First-principles data

the gas-phase reaction Sc(MeCp)3 + NH3 → Sc(MeCp)2(NH2) + MeCpH was studied in PBE0-D3(BJ), where its magnitude of the imaginary frequency at the transition state equals 918 1/cm, its r‡(N···H), breaking equals 1.506 Å, its r‡(Sc···C), breaking equals 3.681 Å, its C-H distance of the forming bond at the TS equals 1.286 Å and its Sc-N distance of the forming bond at the TS equals 2.118 Å. Within PBE0-D3(BJ), the gas-phase reaction SiH3(OEt) → SiH4 + MeCHO is found to have a magnitude of the imaginary frequency at the transition state of 722 1/cm, a r‡(C···H), breaking of 1.475 Å, a r‡(Si···O), breaking of 2.064 Å and a Si-H distance of the forming bond at the TS of 1.599 Å.